Within OFR2, Ti2AlC MAX phase is found to have a density of states N(E) averaged over approximately EF ± 0.2 eV of 0.343 states/eV per atom.
Bi4Al3GaO12 (P-1) was studied in PBEsol, where its compression modulus equals 182 GPa.
Within PBEsol, LaPdMnGe2 (I-4m2, No. 119) (under 5 GPa pressure) is found to have a lowest Γ-point phonon frequency excluding acoustic modes (imaginary reported as negative) of 83.25 cm⁻¹.
ordered CaHg0.5Zn0.5Te2 (R3m, No. 160) was studied in r2SCAN, where its electron effective mass m* equals 0.12 m0.
Ta3MoW4 (P4/mmm, No. 123) was studied in PET-OMAD-S (machine-learned potential), where its single-crystal elastic constant C44 equals 75.79 GPa, its Poisson's ratio (Voigt–Reuss–Hill average) equals 0.355, its vL (polycrystal) equals 4.456 km/s, its transverse wave speed cT in a polycrystalline solid equals 2.111 km/s and its Debye temperature from elastic constants equals 279.0 K.
Within r2SCAN, NaLiRaSnSe4 (I-4, No. 82) (ε_[001] = +3.6%, uniaxial) is found to have an average volume per atom of 30 Å^3/atom.
Within PET-OMat-S (machine-learned potential), YZrIr2Al (I-4m2, No. 119) (under uniaxial strain of +2.4% in the [001] direction, other dimensions fixed) is found to have an E(ε) − E(0) of 7.655 meV per atom and a uniaxial stress (tension positive) of 4.974 GPa.
Ta8Au (I4/mmm, No. 139) was studied in r2SCAN, where its lowest Γ-point phonon frequency excluding acoustic modes (imaginary reported as negative) equals 83.60 cm⁻¹.
InGa2 (I4/mmm, No. 139) was studied in PBEsol, where its average volume per atom equals 20 Å^3/atom.
Within PBEsol, BaCuSnGe2 (I4mm, No. 107) is found to have a phonon-limited basal-plane resistivity at 300 K of 11.01 micro-ohm cm, a phonon-limited resistivity along the c axis at 300 K of 59.00 micro-ohm cm, a λ of 0.328 and an electronic MFP λe (T = 300 K) of 12.06 nm.
Within MACE-MPA-0 (machine-learned potential), strontium digermanide (R-3m, No. 166) is found to have a G_Hill of 29.00 GPa, a polycrystalline Young's modulus (Hill) of 72.34 GPa, a single-crystal elastic constant C11 of 85.26 GPa, a single-crystal elastic constant C12 of 25.89 GPa, a single-crystal elastic constant C13 of 26.84 GPa and a single-crystal elastic constant C33 of 101.3 GPa.
ordered Sc0.5In0.5N (R3m, No. 160) was studied in rSCAN, where its electron effective mass m* equals 0.22 m0.